crystal, case, method, remark, result
"freestanding Hf0.5Zr0.5O2 membrane with (-111) faces and 10 cation layers, derived from the monoclinic P21/c polymorph", "Hf and Zr in alternate planes, bare", r²SCAN+rVV10, not checked against measurements, mean d(M–O_2c) on the higher-E_vac face 1.98 Å; mean Bader charge qB of oxygen with 2 cation neighbours at the face where the vacuum level is higher -1.21 e; mean d(M–O_3c) on the higher-E_vac face 2.14 Å; mean Bader charge qB of oxygen with 3 cation neighbours at the face where the vacuum level is higher -1.33 e; mean d(M–O_4c) on the higher-E_vac face 2.19 Å; mean Bader charge qB of oxygen with 4 cation neighbours at the face where the vacuum level is higher -1.36 e
a free-standing (110) film of 6 cation layers cut from tetragonal (P42/nmc) ZrO2, "indexed on a 3.6 × 3.6 × 5.2 Å cell, at -3% biaxial strain, bare", r²SCAN+rVV10, not checked against measurements; it may have no barrier to the lower form; only metastable, average metal–oxygen bond distance for surface O bonded to 2 cations 2.02 Å; average Bader charge on surface O atoms bonded to 2 cations -1.26 e; average metal–oxygen bond distance for surface O bonded to 4 cations 2.22 Å; average Bader charge on surface O atoms bonded to 4 cations -1.33 e
Pca2_1 HfO2 (010) slab in vacuum (6 cation layers), "polar axis c, 1×2 cell, bare", r²SCAN+rVV10, not checked against measurements, average metal–oxygen bond distance for surface O bonded to 2 cations 1.98 Å; average Bader charge on surface O atoms bonded to 2 cations -1.23 e; average metal–oxygen bond distance for surface O bonded to 4 cations 2.21 Å; average Bader charge on surface O atoms bonded to 4 cations -1.36 e